{"formula": "tetragonal Li₂CdGeO₄", "sg": "I4̄2m", "xc": "r²SCAN", "ΔEf [eV/atom]": -1.93}